{"compound": "C2/m NbAs2(20-1) on Pnma InSbS3(001)", "method": "r²SCAN+rVV10 with HSE06 band edges", "remark": "this method failed a lab check: a barrier's change between two metals on one substrate", "Schottky barrier height for electrons [eV]": 0.45, "Schottky barrier height for holes [eV]": 1.70}
{"compound": "Ni(111)/TiSi2(001) (C54 type) interface", "method": "r²SCAN+rVV10", "interface distance d_int [Å]": 1.92}